DFT results

| Compound | Symmetry | System | Functional | Remark | Result |
|---|---|---|---|---|---|
| La6P5 | C2/m | - | r2SCAN+rVV10 | - | theoretical band gap 0.00 eV |
| TiSn9O20 | C2/m | - | r²SCAN | - | net magnetization 0.00 Bohr magnetons per atom |
| tetragonal Ba1 Ge3 Rh1 | I4mm | - | r²SCAN | - | bulk elastic modulus 85 GPa |
| SrRhSb | P21/c | - | r²SCAN | - | specific surface energy of the easiest face in its most favourable termination 0.57 J/m^2; WF of the most easily formed facet in its most stable termination 2.83 eV |
| Ti2Si | I4/mcm | - | r²SCAN | - | lowest E_f (antisite pair) 3.92 eV |
| hexagonal B1 Gd3 O9 W1 | P6₃ | - | r²SCAN | - | volume 12.2 Å3/atom |
| orthorhombic Ca1 Cu3 La1 | Cmcm | - | r²SCAN | - | volume 21.9 Å3/atom |
| orthorhombic Ge2 Sc1 Tc1 | Immm | - | r²SCAN | - | Wulff shape elongation 1.1; equilibrium morphology flatness 1.101; largest {hkl} Wulff area fraction 16 %; weighted surface energy of the Wulff shape 1.66 J/m^2; formation energy E_f of 5 nm NPs -0.393 eV per atom; sphericity of the Wulff shape 0.96 |
| AcSnO | P4/nmm | - | r²SCAN | - | ΔHf -2.31 eV per atom |
| tetragonal Ga24 Nb7 Pb1 | P4/mmm | (1 1 2) surface | r²SCAN | perhaps lowered by a distortion | specific surface energy 0.96 J/m^2 |
| orthorhombic GeS | - | - | the study of doping limits (r2SCAN+rVV10, against HSE06's band edges) | - | n-type doping limit below the CBM 0.64 eV; p-type doping limit relative to the valence band maximum -0.28 eV; min(n-type doping limit below CBM, p-type doping limit above VBM) -0.28 eV |
| CsCl-type TlI | - | (2 1 1) surface | r2SCAN+rVV10 | - | specific surface energy 0.26 J/m^2 |